Simulation summary

MnNiO2 in No. 166 was studied in r²SCAN, where its theoretical density equals 6.18 g/cm3, its ΔE vs. competing phases equals 74 meV per atom and its cohesive energy equals 4.93 eV per atom.

Within DD-RSH-CAM with spin-orbit coupling, AgK5P2 in No. 166 is found to have a computed band gap Eg of 2.14 eV.

AgCuF5 in C2/c was studied in r²SCAN, where its formation energy from the elements equals -1.53 eV per atom.

Within r²SCAN+rVV10, Br2O2U in No. 62 is found to have a computed band gap Eg of 1.56 eV.

Within r²SCAN, Cu2F2O in No. 70 is found to have a magnetization M of 0.00 μB/atom.

Within r²SCAN, BOs3Si2Zr3 in No. 189 is found to have a formation energy from the elements of -0.82 eV per atom.

Within r²SCAN+rVV10, Br6Cs2Mo in No. 139 is found to have a magnetization M of 0.00 μB/atom.

Within r²SCAN+rVV10, Cl2Gd in No. 160 is found to have a computed band gap Eg of 0.67 eV.

Within r²SCAN+U, K4Co2Ta2O11 in R-3m is found to have a site magnetic moment (max.) of 2.88 μ_B, a magnetisation μ0M of 0.00 T and an E(lowest non-FM order) − E(FM) of -9 meV per magnetic atom.

CuMg3Si2Y3 in No. 189 was studied in r²SCAN, where its formation energy from the elements equals -0.56 eV per atom.

BaLu2O4 in No. 62 was studied in r²SCAN, where its volume equals 14.8 Å3/atom.

CsPO2F2 in I41md was studied in r²SCAN+rVV10, where its theoretical density equals 3.53 g/cm3, its ΔE vs. competing phases equals 28 meV per atom and its cohesive energy equals 4.70 eV per atom.

Within r²SCAN, Th7Ru3 in P63mc is found to have a theoretical density of 11.82 g/cm3, a ΔE vs. competing phases of -54 meV per atom, a cohesive energy of 6.47 eV per atom and a Fermi-level density of states of 0.91 per eV per atom.

Within r²SCAN, La4Fe2As3O4 in I4/mmm is found to have a magnetization M of 0.00 μB/atom.

Within r²SCAN+rVV10, B3CsO5 in No. 19 is found to have a formation energy from the elements of -2.63 eV per atom.

FeMnO3 in No. 87 was studied in r²SCAN, where its magnetization M equals 0.20 μB/atom.